{"formula": "MgSr4Te5", "sg": "No. 166", "xc": "PET-OMAD-S (machine-learned potential)", "K0 [GPa]": 37}
{"formula": "ordered Ga0.5Al0.5P0.5Sb0.5", "sg": "No. 25", "xc": "DFT (PBEsol)", "K0 [GPa]": 66}
{"formula": "Br5CuLi4", "sg": "No. 160", "xc": "PET-OMat-S (machine-learned potential)", "K0 [GPa]": 23}
{"formula": "ordered GaP0.25As0.25Sb0.5", "sg": "No. 25", "xc": "PBEsol+D4+SOC", "K0 [GPa]": 65}
{"formula": "IrNaTe2", "sg": "No. 164", "xc": "HSE06 hybrid DFT", "K0 [GPa]": 52}
{"formula": "ordered Na0.5Li1.5SrSe2", "sg": "No. 8", "xc": "PET-MAD-S 1.6 (machine-learned potential)", "K0 [GPa]": 37}
{"formula": "CuGa3Bi2Te2", "sg": "P-4m2", "xc": "DFT (PBEsol)", "K0 [GPa]": 47}
{"formula": "AlLaNiPt", "sg": "No. 160", "xc": "DFT (PBEsol)", "K0 [GPa]": 97}
{"formula": "Al3Ni2Ta", "sg": "No. 65", "xc": "PET-OMat-S (machine-learned potential)", "K0 [GPa]": 149}
{"formula": "GeO4Zr", "sg": "No. 141", "xc": "rigid-ion Morse (force field)", "K0 [GPa]": 234, "lab value": "GeO4Zr (I41/a): bulk modulus = 238 GPa"}
{"formula": "CMoN2Nb3", "sg": "No. 44", "xc": "PET-MAD-S 1.6 (machine-learned potential)", "K0 [GPa]": 246}
{"formula": "InNiSb", "sg": "No. 216", "xc": "PET-OMAD-S (machine-learned potential)", "K0 [GPa]": 89}
{"formula": "Ag4Cl5Li", "sg": "No. 87", "xc": "SevenNet-l3i5 (machine-learned potential)", "K0 [GPa]": 38}
{"formula": "ordered TiTaSe0.25S0.75", "sg": "No. 107", "xc": "rVV10", "K0 [GPa]": 73}
{"formula": "Ir2VZn", "sg": "No. 123", "xc": "PET-MAD-S 1.6 (machine-learned potential)", "K0 [GPa]": 227}
{"formula": "CuSc4Zr", "sg": "No. 123", "xc": "DFT (PBEsol)", "K0 [GPa]": 69}
{"formula": "Br3ClF4K2Ti2", "sg": "No. 107", "xc": "DFT (PBEsol)", "K0 [GPa]": 48}
{"formula": "AgRh2Sn", "sg": "No. 225", "xc": "DFT (PBEsol)", "K0 [GPa]": 192}
{"formula": "Sc3SnO", "sg": "Pm-3m", "xc": "vdW-DF3-opt2", "K0 [GPa]": 107}
{"formula": "ordered CoSn0.25Si1.75", "sg": "No. 215", "xc": "DFT (PBEsol)", "K0 [GPa]": 180}
{"formula": "ordered Y2Se0.5S1.5Te", "sg": "No. 5", "xc": "SevenNet-l3i5 (machine-learned potential)", "K0 [GPa]": 42}
{"formula": "Li2NaO9", "sg": "No. 44", "xc": "SevenNet-0 (machine-learned potential)", "remark": "doubtful: it relaxed to a cell whose proportions differ from the given one's by over 8%", "K0 [GPa]": 30}
{"formula": "Bi3Br4SbTe4", "sg": "No. 8", "xc": "HSE06+D3(BJ)", "K0 [GPa]": 23}
{"formula": "CaHfO6Sc2", "sg": "No. 148", "xc": "DFT (PBEsol)", "K0 [GPa]": 109}